First-principles data

1. ZrW2NbC4 (space group C2/m), +2.4% biaxial strain in the (001) plane: LAK mean density of states in a window of roughly ±0.2 eV centred on EF 0.274 states/eV per atom
2. Np2Rh2Sn (space group P4/mbm): rVV10 mean density of states in a window of roughly ±0.2 eV centred on EF 1.792 states/eV per atom, spin polarisation near the Fermi level 67.61 %, largest local magnetic moment (spin contribution) 3.224 μ_B